DFT results

| formula | space group | case | functional | remark | result |
|---|---|---|---|---|---|
| (01-12) surface of InF3 | - | reaction In* + 3 F* + CH3CN(g) → In vacancy + InF3(CH3CN)(g) at a top In atom (originally bonded to 6 F), 1.17 nm² supercell | ωB97M-V//r2SCAN+rVV10 | not checked against measurements | energy change of the overall reaction per etched atom 3.73 eV |
| vacant Ga site near the interface of pseudomorphic Al0.25Ga0.75N on GaN(0001) | - | 4.2 Å into Al0.25Ga0.75N from interface 1, Ga-face (0001) GaN against Al0.25Ga0.75N, site bonded to 4 N | hybrid DFT (HSE06) | one site in one model; the defect moves or rebonds away from this site | total spin magnetic moment (q = +2) 1 μB; shortest N-N distance across the vacancy in charge state +2 1.43 angstrom; peak single-atom spin from Hirshfeld population analysis, on N, in the +2 charge state 0.59 μB |
| Si substituting for Cu at the Σ5 (310)[001] symmetric tilt grain boundary in θ-CuAl2 | - | 2.2 solute atoms per nm² | r2SCAN + Landauer transport | this method missed its lab check on pure metals' clean boundaries; may include another fault beside the boundary; the solute hardly binds there; the solute's site lies off the boundary plane; may not be converged | additional specific resistance due to the solute 0.127 fΩ m²; RA product 0.629 fΩ m²; ⟨R⟩, average electron reflection probability 36.8 %; Landauer conductance per unit area 0.5845 ×10¹⁵ S/m² |
| orthorhombic MoN | Pnma, orthorhombic | cadmium replacing molybdenum (Cd_{Mo}) | DFT (r2SCAN) | - | Bader charge on Cd 1.05 e; magnetic moment on the Cd atom 0 μB; relaxation volume 5.0 Å^3; shortest cadmium-nitrogen distance 2.25 angstrom; shortest cadmium-molybdenum distance 2.80 angstrom |
| A-La2O3 | - | tin replacing lanthanum (Sn_{La}), spin-polarized, total moment 1 μB at charge state -2 and 0 μB at charge state -3 | HISS | one charge is never the lowest (negative U); the same atoms are lower as another defect; such values missed their lab check | structural relaxation energy of the q = -2 state from the atomic positions of the q = -3 state 0.97 eV; Huang–Rhys factor in charge state -2, starting from the geometry of charge state -3 41; effective phonon frequency ħΩ for charge state -2 in the -2/-3 configuration coordinate diagram 18 meV; structural relaxation energy of the q = -3 state from the atomic positions of the q = -2 state 1.05 eV; Huang–Rhys factor in charge state -3, starting from the geometry of charge state -2 41; effective phonon frequency ħΩ for charge state -3 in the -2/-3 configuration coordinate diagram 20 meV |
| clean Ru(0001) | - | gain peak (mostly the umbrella of CH3 bonded to three Ru) in the infrared difference spectrum (after less before, reacting groups only, field normal to the surface, 20 cm-1 line width) of the step GaMe3 → GaMe2* + Me*, 1.0 nm² surface cell | r2SCAN+rVV10 | such values missed their lab check in r2SCAN+rVV10; the product may have lower forms | harmonic vibrational wavenumber ν̃ 1183 cm⁻¹ |
| the gas-phase oxidative addition Mo(C6H6)(CO)2 + HCl → MoH(C6H6)Cl(CO)2 | - | - | transition-state theory with Eckart tunneling on r2SCAN-D4//ωB97X-D3(BJ) | the same calculation in ωB97M-V missed its lab check on rates; in ωB97M-V at 300 °C it's limited by collisions, so only an upper bound; part of the path wasn't followed, so the barrier may be higher; overstated, as the saddle lies below the reactants; may be far slower at low pressure | log10 rate constant (cm3 molecule-1 s-1, 100 °C, high-P limit) -9.4; log10 rate constant (cm3 molecule-1 s-1, 200 °C, high-P limit) -9.4; log10 rate constant (cm3 molecule-1 s-1, 300 °C, high-P limit) -9.3; log10 rate constant (cm3 molecule-1 s-1, 400 °C, high-P limit) -9.3 |
| aqueous-phase B–O bond breaking in the BF2-OSi(OH)3 borosilicate-glass cluster model by HF and H3PO4 | - | extra explicit H2O: 3, etchant: 1 mol/L, preassociated, mechanism: associative | LC-ωPBE-D3(BJ)/SMD//B3LYP-D4 | this method missed its lab check; the change with temperature is unreliable; rough, as its top isn't a saddle | log₁₀(k_TST/s⁻¹) per bond (80 °C, [preassociated etchant] = 1 M) 0.2; log₁₀(k_TST/s⁻¹) per bond (160 °C, [preassociated etchant] = 1 M) 2.9 |
| wurtzite GaN | P63mc | Sc on Ga's site next to interstitial N, charge +2, spin 1/2, about Cs symmetry, nucleus: Ga with 4 N at 1.92 to 1.97 Å, 4.68 Å from the atom with the most spin, mean of 2 alike | hybrid DFT (HSE06) | the sign means little, as η is near 1 | C_Q(⁶⁹Ga) -10.1 MHz; EFG asymmetry parameter η 0.96 |
| gas-phase dissociative electron attachment e⁻ + Te(NH2)(NHtBu) → Te(NHtBu)⁻ + NH2 | - | - | r2SCAN-D4//ωB97X-D3(BJ) | not checked against measurements | thermochemical threshold at 0 K 0.55 eV |
| hexagonal Ti2AlN | P63/mmc, hexagonal | interstitial oxygen (O_{i}), lowest-energy site, O coordinated by 3 Al and 2 Ti | DFT (r2SCAN) | - | Bader charge on O -1.78 e; volume of the O atom's Bader basin 11.8 Å^3 |
| Cl-passivated 2×1 Si(100) surface with each dimer atom capped by a single Cl | - | one impact of a neutral 25 eV Cl atom, normal-incidence trajectory, lateral offset 1.91 Å from Si (1.2 Å below top) and 0.14 Å from Si (2.5 Å below top), T = 0 K | r2SCAN molecular dynamics | the slab is thin for this impact; one trajectory, not a mean | final KE of the retained atoms (t = 563 fs) 3.25 eV; ΔE_pot at end of run (563 fs) 7.46 eV; E_diss (damping into the surrounding solid, end of the 563 fs run) 14.13 eV |